DFT results

zirconium-doped wurtzite ZnO (4.17% of the cation sites) with 4.17% compensating cation vacancies, zero stress, one Zn44Zr2O48 special quasirandom structure (SQS) by HSE (remark: not checked against measurements) => lattice constant a 3.271 Å, lattice constant c 5.184 Å
activated complex of the insertion SiHCl3(g) + GeH2(g) → GeH3SiCl3(g), on the singlet surface by ωB97X-D3(BJ) => magnitude of the imaginary frequency 116 cm-1, total Hirshfeld charge on the first reactant's atoms -0.01 e
CoCp(CO)2 adsorbed on Si-terminated CoSi2(111) precovered with 6.1 I per nm², cell cross-section 1.49 nm^2 by rev-vdW-DF2 (remark: the search may have missed a lower arrangement of the layer) => longest Co-C bond length within the adsorbate 2.11 Å, longest C-C bond length within the adsorbate 1.45 Å, C-O bond length within the adsorbate 1.16 Å
clean m-HfO2(001), C atom (bonded to 3 H and C; one of 2 alike) of intact adsorbed iPrOH, 0.95 nm⁻² coverage by r2SCAN ΔSCF on r2SCAN+rVV10 geometries (remark: not checked against measurements; the surface is metastable, as it has a lower form; at best metastable, as a reacted form is lower; a bond of the surface opens) => core-level C 1s binding-energy shift (relative to C bonded to 3 H and C in gaseous iPrOH, a mean over 2 such atoms) 0.01 eV, initial-state part of the C 1s shift (relative to C bonded to 3 H and C in gaseous iPrOH, a mean over 2 such atoms) 1.14 eV, final-state (screening) part of the C 1s shift (relative to C bonded to 3 H and C in gaseous iPrOH, a mean over 2 such atoms) -1.13 eV
2H-moly disulfide, H_i–V_Mo center, 2H polytype, at the measured lattice, charge -3, atom: Mo with 6 S at 2.35 to 2.41 Å, 3.2 Å from the defect by PBEsol ΔSCF on r2SCAN geometries (remark: such values missed their lab check, which had only other elements; an unsure alignment) => core-level Mo 3d binding-energy shift (relative to the perfect crystal) -1.39 eV
reaction Ni(acac)2* → Ni(CH3C(O)CHC(CH2)O)(acac)* + H* on Ni/Si-terminated NiSi(111) precovered with 2.6 H per nm², 1.54 nm² cell, acac: acetylacetonate by optB88-vdW//rev-vdW-DF2 (remark: the same calculation in rev-vdW-DF2 missed its lab check on clean surfaces' barriers) => activation barrier from the adsorbed reactant 1.37 eV
bare Ag(111), ordered monolayer of the phosphonic acid C6H6F9O3P (R-PO(OH)2 → RPO3H* + ½ H2, R = 1H,1H,2H,2H-perfluorohexyl), 3.47 molecules per nm², 1 per cell by optB88-vdW on rev-vdW-DF2 geometries (remark: not checked against measurements; noisy by about 0.05 eV) => work function of the uncoated surface 4.82 eV
HfO2 on InGaZnO4 (both amorphous), O vacancy (charge 0; 0.9 Å into the amorphous InGaZnO4 from the interface; nearest its centre are Ga at 1.5 Å, Ga at 1.8 Å and O at 2.2 Å) in a stack by PBEsol on HSE06 geometries (remark: atoms' shifts narrowly missed their lab check; one small model of the interface) => initial-state O 1s binding-energy shift caused by the defect (one atom 2.6 Å from the defect's centre) 0.05 eV, initial-state O 1s binding-energy shift caused by the defect (one atom 2.7 Å from the defect's centre, the lower in value of 2 sorts there) -0.28 eV, initial-state O 1s binding-energy shift caused by the defect (one atom 2.7 Å from the defect's centre, the higher in value of 2 sorts there) 0.36 eV, initial-state O 1s binding-energy shift caused by the defect (one atom 2.8 Å from the defect's centre) 0.06 eV, initial-state O 1s binding-energy shift caused by the defect (one atom 2.9 Å from the defect's centre) -0.05 eV, initial-state O 1s binding-energy shift caused by the defect (one atom 3.0 Å from the defect's centre) 0.07 eV
CH2CN adsorbed on the Al/Ru termination of RuAl(110) by rev-vdW-DF2 (remark: this method missed its lab check) => formation energy (against CH4(g), NH3(g) and H2(g)) 2.31 eV
CO-precovered Ru(0001) (9.8 CO per nm²) with adsorbed NH2NH, cell cross-section 1.02 nm^2 by RPBE//rev-vdW-DF2 (remark: the same calculation in rev-vdW-DF2 missed its lab check on clean surfaces) => formation energy (against NH3(g) and H2(g)) 1.15 eV, change in adsorption energy from the clean surface (positive if weaker) 0.06 eV
niobium subnitride (space group P-31m, trigonal), In solute, rich limits from the elemental reference phases or the onset of spontaneous vacancy formation, neglecting secondary compound phases by PBEsol on r2SCAN geometries (remark: not checked against measurements; a lower, disordered structure isn't counted; this route is in doubt) => equilibrium activation energy of diffusion as an interstitial, from its most stable site (Nb-rich) 6.18 eV, equilibrium activation energy of diffusion as an interstitial, from its most stable site (N-rich) 7.79 eV
gaseous Sn(OEt)4, name: tetraethoxotin by r2SCAN-D4//ωB97X-D3(BJ) (remark: not checked against measurements) => vertical ionization energy 8.62 eV, adiabatic ionization energy (the cation is rearranged) 8.13 eV, adiabatic electron affinity 1.31 eV, anion vertical detachment energy 2.52 eV